{"compound": "Sn_W-V_S defect pair in a free-standing 2H-WS₂ monolayer", "method": "HSE06", "remark": "such values missed their lab check", "(+/0) defect level above the top of the valence band [eV]": 0.19, "(+/0) defect level below the bottom of the conduction band [eV]": 2.17, "ε(+1/0) vs. vacuum [eV]": -5.93, "(0/-) defect level above the top of the valence band [eV]": 1.16, "(0/-) defect level below the bottom of the conduction band [eV]": 1.20, "ε(0/-1) vs. vacuum [eV]": -4.95}
{"compound": "HfZrO4", "space_group": "Pc", "system": "vacancy of Zr, polar orthorhombic phase, Hf and Zr in alternate (001) planes, charge -1, spin 1/2, about C1 symmetry, nucleus: Hf with 7 O at 2.05 to 2.32 Å, 4.18 Å from the atom with the most spin", "method": "PBEsol on HSE06 geometries", "remark": "the state is in doubt", "Voronoi spin population of the atom [electrons]": 0.000}
{"compound": "monoclinic HfO₂", "space_group": "P2₁/c", "system": "Mo substitutional on Hf (Mo_Hf), charge -1, spin 3/2, about C1 symmetry, nucleus: O with 2 Hf at 2.00 to 2.11 Å and 1 Mo at 2.02 Å, 2.02 Å from the atom with the most spin", "method": "HSE06", "¹⁷O principal hyperfine coupling constant (smallest in magnitude) [MHz]": -0.13, "¹⁷O HFC principal value Aii (second largest in magnitude) [MHz]": -1.08, "oxygen-17 hyperfine interaction tensor eigenvalue farthest from zero [MHz]": 5.00, "core correction A1c to the ¹⁷O Fermi-contact hyperfine coupling [MHz]": 1.47}
{"compound": "IrSi", "space_group": "Pnma", "system": "(101) surface, outer planes as cut: Si/Si/Ir2/Ir at depths of 0.0/0.5/0.7/2.4 Å, axes: 5.6 × 3.3 × 6.3 Å", "method": "RPBE//rev-vdW-DF2", "remark": "not checked against measurements", "surface formation energy [J/m2]": 1.81}
{"compound": "amorphous oxide with a metal composition of In:Ga:Zn = 4:2:3", "system": "O atom (bonded to 2 In and 2 Zn; 3.39 Å from the defect) at an O vacancy holding one H (charge +1; as H on metal; the missing O was bonded to 3 In and 1 Zn; nearest metals In at 1.9 Å, Zn at 2.0 Å, In at 2.5 Å, In at 3.1 Å and Zn at 3.5 Å)", "method": "r2SCAN", "remark": "not checked against measurements; a learned potential made the glass; without the cell's charged background, about 0.2 eV higher per unit of positive charge; with the core hole its sign may differ", "initial-state chemical shift of the O 1s binding energy from its mean in the defect-free film [eV]": 0.32, "initial-state O 1s core-level binding energy shift relative to the same atom in the defect-free structure [eV]": -0.06}
{"compound": "a shorted capacitor of tetragonal (P4mm) KNbO3 (001) between SrO-ended SrRuO3(001) electrodes", "system": "17 cation planes thick, ending in NbO2, cubic perovskite SrRuO3 strained to fit the film, abrupt single-domain model", "method": "LDA on r2SCAN+rVV10 geometries", "remark": "the same calculation in HSE06 missed its lab check; carriers spilled into the film in r2SCAN+rVV10, so barriers and fields reflect a pinned band edge, not the interface", "EC − EF at the interface that the polarisation points away from [eV]": 0.02, "Φn (P pointing toward the interface) [eV]": -0.50, "hole injection barrier at the electrode from which the polarization points away [eV]": 1.50, "hole Schottky barrier height with polarization pointing toward the interface [eV]": 2.02}
{"compound": "Si(100)-(2×1) surface made up of H–Si–Si–OH dimers with all OH groups on one side of the row", "system": "band of the twist of CH2 bonded to C and N (mixed with the rock of CH3 bonded to C; the lower in wavenumber of 2 such; one mode per cell) at the reacting site after the step O-H* + Hf(NEtMe)4 → O-Hf(NEtMe)3* + HNEtMe, cell area 1.2 nm²", "method": "r2SCAN+rVV10", "remark": "not checked against measurements; this method's intensities are noisy on Si and Ge, and weak ones by twofold or more; the product may have lower forms", "IR intensity per cell with the field normal to the surface [km/mol]": 0.2}
{"compound": "MoBr₄ adsorbed on the Mo/N-terminated (001) surface of β-Mo₂N", "method": "rev-vdW-DF2", "adsorption-induced change in zero-point energy [eV]": 0.03, "net charge of the adsorbed species by Bader analysis [e]": -1.12, "ΔΦ (after minus before adsorption) at one adsorbate per 1.08 nm² [eV]": 0.51, "highest-frequency harmonic mode of the adsorbate [cm-1]": 238}
{"compound": "reaction Rh(acac)(cod)* → Rh(CH3C(O)CHC(CH2)O)(cod)* + H* on Rh(111) precovered with 5.1 H per nm²", "system": "1.57 nm² cell, acac: acetylacetonate, cod: 1,5-cyclooctadiene", "method": "RPBE//rev-vdW-DF2", "remark": "any barrier to entering the layer is left out", "apparent activation barrier, referenced to the gas-phase reactant [eV]": 1.23}
{"compound": "ZrO₂ in the tetragonal P42/nmc phase with 12.5% lutetium and 12.5% niobium substitution on the cation sublattice", "system": "zero external stress, random alloy modelled by one Zr₂₄Lu₄Nb₄O₆₄ SQS", "method": "r2SCAN+rVV10", "theoretical density [g cm⁻³]": 6.588, "effective polar optical phonon frequency [cm-1]": 243}
{"compound": "w-AlN", "system": "Zn–O complex (Zn_Al–O_N), most stable geometry for each charge state", "method": "HSE06", "remark": "not checked against measurements", "ε(+1/0) − E_VBM at ΔV/V = -1.5% (hydrostatic) [eV]": 0.215, "ε(+1/0) − E_VBM at ΔV/V = +1.5% (hydrostatic) [eV]": 0.219, "Fermi level above EV at which the stable charge state changes between +1 and 0, with -2% biaxial strain in the (001) plane [eV]": 0.260, "Fermi level above EV at which the stable charge state changes between +1 and 0, with +2% biaxial strain in the (001) plane [eV]": 0.148, "(+1/0) charge transition level above the VBM at -1% strain under uniaxial stress along [100], most favorable defect orientation [eV]": 0.226, "(+1/0) charge transition level above the VBM at +1% strain under uniaxial stress along [100], most favorable defect orientation [eV]": 0.203}
{"compound": "Ti₃AlC(001)/a-HfO₂/Ti₃AlC(001) stack", "system": "model's only O atom bonded to one Al, one Hf and one Ti in the amorphous HfO2 in a stack", "method": "PBEsol on r2SCAN geometries", "remark": "atoms' shifts narrowly missed their lab check; one small model of the interface; the stack's own moments are left out; the shift's zero is unsure by a few tenths of an eV", "initial-state O 1s binding-energy shift (relative to the mean line 3 to 5.5 Å from the metal in the amorphous HfO2) [eV]": -0.24}
{"compound": "α-Al₂O₃", "system": "vacancy–C complex (V_O–C_O), charge -1, spin 1/2, about C1 symmetry, nucleus: Al with 5 O at 1.86 to 1.97 Å, with the most spin", "method": "HSE06", "remark": "the isotropic part lacks core polarization", "aluminum-27 A-tensor principal value closest to zero [MHz]": 310, "intermediate-magnitude principal value of the ²⁷Al hyperfine tensor [MHz]": 310, "largest-magnitude principal value of the ²⁷Al hyperfine tensor [MHz]": 370}
{"compound": "free-standing (011) slab of antipolar orthorhombic (Pbca) ZrO₂ with 5 cation layers", "system": "hkl relative to a 10.1 Å × 5.3 Å × 5.1 Å cell, unpassivated", "method": "r2SCAN+rVV10", "remark": "this method missed its lab check", "deviation of the cation interplanar spacing d_1,2 from its bulk value (planes indexed from the surface, averaged over the two film surfaces) [%]": -9.7, "deviation of the cation interplanar spacing d_2,3 from its bulk value (planes indexed from the surface, averaged over the two film surfaces) [%]": 4.5}
{"compound": "interstitial O in a stack of amorphous HfO2 and amorphous SiO2 between TiN(001) electrodes with 1.7 more O per nm²", "system": "2.0 Å from the electrode's outer plane at interface 2 (with the amorphous SiO2), 8.6×10¹³ per cm²", "method": "HSE06", "remark": "one site in one model", "defect-induced gain in Bader electrons of the electrode": -0.88, "Bader charge on O [e]": -1.20}
{"compound": "RuAl", "space_group": "Pm-3m", "system": "Ga on Ru's site at the antiphase boundary on (110), with a shift of 1/2[1-11], after sliding sideways from the ideal structure", "method": "r2SCAN", "remark": "not checked against measurements; the reference site may not be converged", "E_seg at the site nearest the fault plane, negative for binding [eV]": 0.153, "minimum segregation energy among sites near the fault, negative if attractive [eV]": -0.005}
{"compound": "reaction iPr-amd* → CH3CH(CH3)NC(CH3)NC(CH3)CH3* + H* on Al/Ni-terminated NiAl(110)", "system": "iPr-amd: N,N'-diisopropylacetamidinate", "method": "rev-vdW-DF2", "remark": "this method missed its lab check", "barrier height from the adsorbed reactant to the transition state [eV]": 1.20}
{"compound": "H out-diffusion at the Ru(0001) surface", "system": "1.7 at./nm² of H, subsurface-to-surface migration between the most stable sites, starting depth up to 2.15 Å, not corrected for tunneling", "method": "RPBE + harmonic transition-state theory on rescaled rev-vdW-DF2 geometries and vibrations", "remark": "almost no barrier, so only a formal rate", "log₁₀ k (T = 200 °C, k in s⁻¹)": 12.8, "log₁₀ k (T = 300 °C, k in s⁻¹)": 12.9, "log₁₀ k (T = 400 °C, k in s⁻¹)": 12.9}
{"compound": "trigonal Te", "system": "P interstitial (Pᵢ)", "method": "r2SCAN+rVV10 with HSE06 band edges", "remark": "a lower state may be missing; a further charge may be stable; this method missed its lab check", "lowest thermodynamically stable charge state [e]": -1}
{"compound": "Cl-for-Co substitution at the fluorite CoSi₂ Σ3 (112)[11̄0] STGB", "system": "on a Co site at a distance of 2.0 Å from the grain boundary plane, 1 solute atom per 1.04 nm² of boundary", "method": "r2SCAN", "remark": "not checked against measurements", "solute segregation energy, referenced to a substitutional site in bulk CoSi₂ (negative values favour segregation) [eV]": 0.15}
{"compound": "atomic oxygen on the nickel/silicon-terminated (111) face of NiSi precovered with silicon at 13.0 atoms/nm²", "system": "surface cell area 1.16 nm²", "method": "rev-vdW-DF2", "remark": "this method missed its lab check on clean surfaces", "formation energy (reference species: H₂O(g), H₂(g)) [eV]": -1.37, "ΔE_ads relative to the clean surface (positive = weaker adsorption) [eV]": -0.09}
{"compound": "gas-phase proton-transfer reaction SnCl₄ + CH₃OH → Sn(CH₃O)Cl₃ + HCl", "method": "r2SCAN-D4//ωB97X-D3(BJ)", "enthalpy of reaction at 298 K [kJ mol⁻¹]": 47.9}
{"compound": "amorphous TiO₂ surface with an OH density of 4.1 nm⁻²", "system": "reaction O-H* + MoO2Cl2 → O-MoO2Cl* + HCl at a full inhibitor layer of 3-hexyne (bound by hexyne + H* → C6H11*; 2.7 per nm²), 1.46 nm² supercell", "method": "optB88-vdW//r2SCAN+rVV10", "remark": "not checked against measurements; one patch of a glass that a learned potential made", "reaction energy to the adsorbed products, relative to the separated reactants [eV]": -0.59}
{"compound": "a-InGaZnO₄ cooled at a rate of 3 × 10¹² K/s", "system": "Ga atom (bonded to 5 O; 3.82 Å from the defect) at an O vacancy holding two H (charge +2; as one H on metal and a hydroxyl; the missing O was bonded to 1 In, 1 Ga and 2 Zn; nearest metals Ga at 1.9 Å, Zn at 2.1 Å, Zn at 2.5 Å, In at 2.6 Å and Ga at 3.5 Å)", "method": "HSE06 on r2SCAN geometries", "remark": "such values missed their lab check; a learned potential made the glass; includes a lasting rearrangement of the glass; the sign means little, as η is near 1", "nuclear quadrupole coupling constant C_Q of ⁷¹Ga [MHz]": -12.9}
{"compound": "3C-SiC", "space_group": "F-43m", "system": "Re on C's site", "method": "HSE06", "remark": "a further charge may be stable", "lowest thermodynamically stable charge state [e]": 0.00}
{"compound": "clean TiN (100) facet", "system": "reaction [C4H9S]* + Mo(cht)(CO)3 → [C4H9S]Mo(cht)(CO)2* + CO (Mo(cht)(CO)3 = tricarbonyl(cycloheptatriene)molybdenum) at a full inhibitor layer of butanethiol (bound by BuSH → C4H9S* + ½ H2; 5.6 per nm²), less one molecule per cell,, in-plane cell area 1.78 nm², pressure of the gas 10 Pa", "method": "transition-state theory on r2SCAN+rVV10", "remark": "not checked against measurements; a higher saddle may lie on the way; from a constrained structure, not a true saddle; the reference layer relaxed to a lower form; the true top may be higher; with estimated vibrations", "kB T² d ln k/dT for the reaction from the adsorbed state at 250 °C [eV]": 2.85, "log10(ν / s⁻¹) of the reaction out of the adsorbed state at 250 °C": 10.8, "log10(k/s⁻¹) from the adsorbed state at 250 °C": -16.7, "log10 of the reaction probability per impingement at T = 250 °C": -30.2}
{"compound": "nitrogen vacancy near the Si₃N₄/Si(001) interface", "system": "2.3 Å deep in the a-Si₃N₄ layer measured from interface 2, bonded to 3 Si", "method": "TASK", "remark": "one site in one model; shallow levels aren't counted; includes a wider rearrangement of the stack; probably a metastable form", "most stable defect charge state with the Fermi energy at the top of the silicon valence band [e]": 1, "stable charge state at the Si CBM [e]": -1}
{"compound": "(Sr, Sn)-codoped w-GaN with Sr on 8.33% and Sn on 8.33% of cation sites", "system": "stress-free, one Ga₄₀Sr₄Sn₄N₄₈ SQS, most favourable unconstrained ferroelectric reversal path identified in a cell of 48 f.u.", "method": "HSE06 on r2SCAN+rVV10 geometries", "remark": "not checked against measurements", "ferroelectric switching barrier [meV per formula unit]": 86.3}
{"compound": "AlH3(N(CH3)3) adsorbed on Ir(111)", "method": "rev-vdW-DF2", "remark": "this method missed its lab check", "binding energy to the surface (negative if bound) [eV]": -4.49, "energy of formation from Al(s), CH₄(g), NH₃(g) and H₂(g) [eV]": -1.89}
{"compound": "the reaction SiCl4* → SiCl3* + Cl* on Si-terminated tetragonal MoSi2(112) precovered with 12.1 O per nm²", "system": "1.24 nm² cell", "method": "rev-vdW-DF2", "remark": "this method missed its lab check on clean surfaces' barriers; the surface itself rearranges; the layer has a lower arrangement that the search missed; may include a further rebuilding of the surface", "barrier height from the adsorbed reactant to the transition state [eV]": 1.37}
{"compound": "bare hexagonal La2O3(0001)", "system": "reaction Hf(NMe2)4 → Hf(NMe2)3* + NMe2* (dissociative adsorption), 1.20 nm² surface cell", "method": "ωB97M-V//r2SCAN+rVV10", "remark": "r2SCAN+rVV10 missed its lab check on barriers; the saddle may be that of another motion", "Ea (relative to the adsorbed state) [eV]": 1.14, "apparent activation energy (TS relative to the separated reactants) [eV]": -1.66, "ΔE‡_rev [eV]": 0.02, "max(Ej − Ei) over all states i and later states j of the reaction path [eV]": 1.14}
{"compound": "a-Ga-Zn-O (cation ratio Ga:Zn = 5:1)", "system": "Ga atom (neighbours O at 1.84, 1.84 and 1.85 Å; H at 1.57 Å; nearest metal Ga at 3.08 Å; 1.57 Å from the defect) at interstitial H (charge -1; as H on metal; nearest metals Ga at 1.6 Å, Ga at 2.1 Å, Ga at 3.0 Å, Ga at 3.1 Å and Zn at 3.3 Å)", "method": "r2SCAN ΔSCF", "remark": "not checked against measurements; a learned potential made the glass; usually not the lowest form at this charge; includes a lasting rearrangement of the glass; without the cell's charged background, about 0.2 eV higher per unit of positive charge", "core-electron binding energy shift ΔCEBE of Ga 2p from the Ga mean in the defect-free film [eV]": 0.18}